Formula; Symmetry; Case; Functional; Remark; Result
Fe6InSi; P4/mmm, tetragonal; -; PET-OMat-S (machine-learned potential); -; "C44 120.4 GPa; Poisson's ratio (Hill) 0.333; longitudinal sound velocity vl (polycrystalline) 4.957 km/s; isotropic aggregate VS 2.480 km/s; θD from the mean sound velocity 358.3 K"
LiScAlBiO6; R3; +3% uniaxial strain along [1-100], other dimensions held; PBEsol; without LO-TO splitting; highest-frequency Γ mode without LO–TO splitting 651 cm-1
Cr3FeAl4; P4/mmm, tetragonal; -; PBEsol; "not the ground state; without LO-TO splitting"; highest-frequency Γ mode without LO–TO splitting 354 cm-1
BaMgAg2V2O8; P-3; +0.75% uniaxial strain along [1-100]; HSE06; -; mean transverse strain ε_trans -0.262 %
Ta5Mo; Cmmm; -; HISS; without LO-TO splitting; highest-frequency Γ mode without LO–TO splitting 214 cm-1
AlBAsSb; R3m; -; SevenNet-0 (machine-learned potential); doubtful: it relaxed to a cell whose proportions differ from the given one's by over 8%; "modulus of rigidity (Hill average) 17.47 GPa; E_Hill 48.40 GPa; C11 89.19 GPa; C12 45.10 GPa; C13 79.73 GPa; C33 122.5 GPa"
ScInS2; R3m, rhombohedral; -; HSE06; -; cell volume per atom 22.8 Å^3/atom
ScGa2Al2N5; R3m, rhombohedral; -; r2SCAN; without LO-TO splitting; highest-frequency Γ mode without LO–TO splitting 806 cm-1